Simulation summary

1. a-InGaZnO$_{4}$ at a low density of 5.24 g/cm³, Zn atom (bonded to 4 O; 3.73 Å from the defect) at an O vacancy (charge 0; the missing O was bonded to 1 In, 1 Ga and 2 Zn; nearest metals Ga at 1.5 Å, In at 1.9 Å, Zn at 2.4 Å, Zn at 2.5 Å and Zn at 3.6 Å): LAK on r2SCAN geometries (remark: such values missed their lab check; a learned potential made the glass) ⁶⁷Zn quadrupole coupling C_Q (eQV_zz/h) -24.6 MHz
2. amorphous 3:1:2 indium-gallium-zinc oxide, Zn atom (bonded to 5 O at 1.94 to 2.48 Å), quenched sample no. 4, free of defects: HSE06 on r2SCAN geometries (remark: such values missed their lab check; a learned potential made the glass) ⁶⁷Zn quadrupole coupling C_Q (eQV_zz/h) -25.0 MHz
3. amorphous Ga-Zn-O with Ga:Zn = 1:5, Zn atom (bonded to 4 O; 3.30 Å from the defect) at an O vacancy holding one H (charge -1; as H on metal; the missing O was bonded to 1 Ga and 3 Zn; nearest metals Zn at 1.4 Å, Zn at 1.9 Å, Zn at 2.0 Å, Ga at 2.3 Å and Zn at 3.3 Å): HSE06 on r2SCAN geometries (remark: such values missed their lab check; a learned potential made the glass; it may ionize in a larger cell; metals trap two of the electrons, and in HSE06 such forms are almost never as stable as charge +1) ⁶⁷Zn quadrupole coupling C_Q (eQV_zz/h) 20.4 MHz
4. amorphous In-Zn-O with In:Zn = 1:3, Zn atom (bonded to 4 O; 3.19 Å from the defect) at interstitial H (charge +1; as a hydroxyl; nearest metals Zn at 2.3 Å, In at 2.7 Å, Zn at 2.7 Å, Zn at 2.8 Å and In at 2.8 Å): LAK on r2SCAN geometries (remark: such values missed their lab check; a learned potential made the glass) ⁶⁷Zn quadrupole coupling C_Q (eQV_zz/h) 35.8 MHz
5. amorphous In-Ga-Zn oxide (In:Ga:Zn = 2:1:3), Zn atom (bonded to 5 O; to 4 O without the defect; 3.95 Å from the defect) at interstitial H (charge +1; as a hydroxyl; nearest metals Zn at 2.3 Å, Zn at 2.4 Å, Ga at 2.5 Å, In at 2.9 Å and In at 2.9 Å): r²SCAN (remark: such values missed their lab check; a learned potential made the glass) ⁶⁷Zn quadrupole coupling C_Q (eQV_zz/h) -9.5 MHz, quadrupole asymmetry parameter η 0.86
6. amorphous 1:3:6 indium-gallium-zinc oxide, Zn atom (bonded to 5 O; 3.31 Å from the defect) at an O vacancy (charge 0; the missing O was bonded to 1 In, 1 Ga and 1 Zn; nearest metals Ga at 1.7 Å, In at 1.8 Å, Zn at 2.5 Å, Zn at 3.3 Å and Zn at 3.5 Å): r²SCAN (remark: such values missed their lab check; a learned potential made the glass; the sign means little, as η is near 1) ⁶⁷Zn quadrupole coupling C_Q (eQV_zz/h) 21.8 MHz, quadrupole asymmetry parameter η 0.91
7. amorphous In-Zn-O with In:Zn = 1:1, Zn atom (bonded to 4 O; 3.48 Å from the defect) at an O vacancy holding two H (charge 0; as two H on metals; the missing O was bonded to 3 In and 1 Zn; nearest metals Zn at 1.9 Å, In at 2.1 Å, In at 2.2 Å, In at 2.7 Å and Zn at 3.2 Å): HSE06 on r2SCAN geometries (remark: such values missed their lab check; a learned potential made the glass) ⁶⁷Zn quadrupole coupling C_Q (eQV_zz/h) 16.9 MHz
8. amorphous In-Ga-Zn oxide (In:Ga:Zn = 5:1:6), Zn atom (bonded to 5 O; 2.47 Å from the defect) at an O vacancy holding two H (charge +2; as one H on metal and a hydroxyl; the missing O was bonded to 2 In and 1 Ga; nearest metals Ga at 1.7 Å, In at 2.1 Å, Zn at 3.2 Å, In at 3.3 Å and Zn at 3.4 Å): HSE06 on r2SCAN geometries (remark: such values missed their lab check; a learned potential made the glass) ⁶⁷Zn quadrupole coupling C_Q (eQV_zz/h) -22.6 MHz
9. amorphous 1:1:4 indium-gallium-zinc oxide, Zn atom (bonded to 5 O; 3.72 Å from the defect) at an O vacancy holding two H (charge 0; as two H on metals; the missing O was bonded to 2 Ga and 1 Zn; nearest metals Zn at 1.9 Å, Ga at 1.9 Å, Ga at 2.1 Å, Ga at 3.0 Å and Ga at 3.1 Å): HSE06 on r2SCAN geometries (remark: such values missed their lab check; a learned potential made the glass; includes a lasting rearrangement of the glass) ⁶⁷Zn quadrupole coupling C_Q (eQV_zz/h) -27.1 MHz
10. amorphous 4:2:3 indium-gallium-zinc oxide, Zn atom (bonded to 4 O; 2.54 Å from the defect) at interstitial H (charge -1; as a hydroxyl; nearest metals In at 2.3 Å, Zn at 2.5 Å, In at 2.6 Å, Zn at 2.8 Å and In at 2.9 Å): r²SCAN (remark: such values missed their lab check; a learned potential made the glass; metals trap two of the electrons, and in HSE06 such forms are almost never as stable as charge +1; includes a lasting rearrangement of the glass) ⁶⁷Zn quadrupole coupling C_Q (eQV_zz/h) 13.9 MHz, quadrupole asymmetry parameter η 0.42
11. amorphous In-Zn-O with In:Zn = 1:2, Zn atom (neighbours O at 1.86, 1.94, 1.98 and 2.23 Å; nearest metal Zn at 2.79 Å; 2.59 Å from the defect) at interstitial H (charge +1; as a hydroxyl; nearest metals Zn at 2.4 Å, Zn at 2.6 Å, Zn at 2.6 Å, In at 2.7 Å and Zn at 2.8 Å): HSE06 on r2SCAN geometries (remark: such values missed their lab check; a learned potential made the glass; the sign means little, as η is near 1) ⁶⁷Zn quadrupole coupling C_Q (eQV_zz/h) -34.9 MHz, quadrupole asymmetry parameter η 0.95
12. amorphous 5:1:3 indium-gallium-zinc oxide, Zn atom (bonded to 4 O; 3.99 Å from the defect) at an O vacancy holding one H (charge +1; as H on metal; the missing O was bonded to 3 In and 1 Zn; nearest metals In at 2.0 Å, In at 2.4 Å, In at 2.5 Å, Zn at 2.9 Å and In at 3.4 Å): r²SCAN (remark: such values missed their lab check; a learned potential made the glass; the structure isn't a minimum in HSE06; the sign means little, as η is near 1) ⁶⁷Zn quadrupole coupling C_Q (eQV_zz/h) 21.1 MHz, quadrupole asymmetry parameter η 0.98
13. amorphous 1:2:1 indium-gallium-zinc oxide, Zn atom (bonded to 4 O at 1.87 to 2.15 Å), quenched sample no. 4, free of defects: r²SCAN (remark: such values missed their lab check; a learned potential made the glass) ⁶⁷Zn quadrupole coupling C_Q (eQV_zz/h) -37.6 MHz, quadrupole asymmetry parameter η 0.54
14. amorphous In-Zn-O with In:Zn = 1:5, Zn atom (bonded to 5 O; 3.82 Å from the defect) at interstitial H (charge +1; as a hydroxyl; nearest metals Zn at 2.3 Å, Zn at 2.4 Å, Zn at 2.4 Å, Zn at 2.5 Å and Zn at 2.9 Å): LAK on r2SCAN geometries (remark: such values missed their lab check; a learned potential made the glass; includes a lasting rearrangement of the glass; the sign means little, as η is near 1) ⁶⁷Zn quadrupole coupling C_Q (eQV_zz/h) 16.6 MHz
15. amorphous Ga-Zn-O with Ga:Zn = 2:1, Zn atom (bonded to 4 O at 1.88 to 2.07 Å), quenched sample no. 1, free of defects: LAK on r2SCAN geometries (remark: such values missed their lab check; a learned potential made the glass) ⁶⁷Zn quadrupole coupling C_Q (eQV_zz/h) -28.5 MHz
16. amorphous In-Ga-Zn oxide (In:Ga:Zn = 1:1:2), Zn atom (bonded to 4 O at 1.92 to 2.05 Å), defect-free, quenched sample 5: r²SCAN (remark: such values missed their lab check; a learned potential made the glass) ⁶⁷Zn quadrupole coupling C_Q (eQV_zz/h) -20.2 MHz, quadrupole asymmetry parameter η 0.72
17. amorphous 2:1:1 indium-gallium-zinc oxide, Zn atom (neighbours O at 1.88, 1.89 and 1.90 Å; nearest metal Ga at 2.91 Å; 2.22 Å from the defect) at an O vacancy (charge +2; the missing O was bonded to 2 In and 2 Zn; nearest metals Zn at 2.2 Å, Zn at 2.4 Å, In at 2.5 Å, In at 2.7 Å and Ga at 2.9 Å): r²SCAN (remark: such values missed their lab check; a learned potential made the glass; includes a lasting rearrangement of the glass) ⁶⁷Zn quadrupole coupling C_Q (eQV_zz/h) 60.6 MHz, quadrupole asymmetry parameter η 0.11
18. amorphous 1:3:2 indium-gallium-zinc oxide, Zn atom (bonded to 4 O at 1.97 to 2.11 Å), quenched sample no. 4, free of defects: r²SCAN (remark: such values missed their lab check; a learned potential made the glass; the sign means little, as η is near 1) ⁶⁷Zn quadrupole coupling C_Q (eQV_zz/h) 14.8 MHz, quadrupole asymmetry parameter η 0.93
19. amorphous In-Ga-Zn oxide (In:Ga:Zn = 2:1:2), Zn atom (bonded to 4 O; 2.59 Å from the defect) at interstitial H (charge -1; as a hydroxyl; nearest metals Zn at 2.6 Å, In at 2.7 Å, In at 2.7 Å, Zn at 2.9 Å and In at 2.9 Å): r²SCAN (remark: such values missed their lab check; a learned potential made the glass; it may ionize in a larger cell; metals trap two of the electrons, and in HSE06 such forms are almost never as stable as charge +1) ⁶⁷Zn quadrupole coupling C_Q (eQV_zz/h) 31.3 MHz, quadrupole asymmetry parameter η 0.10
20. amorphous Ga-Zn oxide (Ga:Zn = 1:2), Zn atom (bonded to 4 O; 2.57 Å from the defect) at interstitial H (charge -1; as H on metal; nearest metals Zn at 1.6 Å, Zn at 1.6 Å, Zn at 2.6 Å, Zn at 2.8 Å and Zn at 3.5 Å): r²SCAN (remark: such values missed their lab check; a learned potential made the glass; usually not the lowest form at this charge; includes a lasting rearrangement of the glass) ⁶⁷Zn quadrupole coupling C_Q (eQV_zz/h) 22.8 MHz, quadrupole asymmetry parameter η 0.56